DFT results

Crystal; Symmetry; Case; measured; Theory; Remark; Result
In3GaTe4; -; ultrathin sheet, +1.5% uniaxial strain along a shortest lattice vector; -; DFT-LDA; -; ionization energy 5.59 eV
MgCdCo2O4; Cmmm; -; -; r²SCAN; -; formation energy -1.52 eV/atom
monoclinic Ag2HfS2Se; C2/m; -; -; HSE; -; "shortest distance from Se to its first shell of neighbours 2.566 Å; longest distance from Se to its first shell of neighbours 3.116 Å"
tetragonal Mg2ZrCu; I4/mmm; -; -; HSE; -; density of states within about 0.2 eV of the Fermi level 0.318 states/eV per atom
orthorhombic KU2Se6; Immm; -; -; DFT-LDA; doubtful: the k-mesh, or the interpolation on it, may be too coarse; net magnetic moment 0.39 μB/atom
triclinic GaSe2; P1; +2.4% uniaxial strain along [100], other dimensions held; -; GGA-PBEsol; -; "hole mass (harmonic mean over directions) 1.489 m_e; energy relative to the unstrained cell 3.109 meV/atom; uniaxial stress, positive in tension 1.913 GPa"
AgGaSe2; P42/m; on the lattice of AgAlSe2; unstrained AgGaSe2 (I-42d): band gap = 1.83 eV (direct); r2SCAN0; -; calculated band gap 4.24 eV
monoclinic InGa2Te4; Pm; -; -; r2SCAN+D3(BJ); -; mean distance from the Te site to its first shell of neighbours 2.923 Å